{"compound": "ilmenite-type MgSnO3", "space_group": "R-3", "method": "rigid-ion Morse (force field)", "bulk modulus [GPa]": 150}
{"compound": "rocksalt ScP", "space_group": "Fm-3m", "method": "r2SCAN", "bulk modulus [GPa]": 103}
{"compound": "bcc W", "method": "r2SCAN", "bulk modulus [GPa]": 332, "expt.": "bulk modulus = 310 GPa (soft)"}
{"compound": "tetragonal SrMnCoAs2", "space_group": "I-4m2", "method": "MACE-MPA-0 (machine-learned potential)", "bulk modulus [GPa]": 62}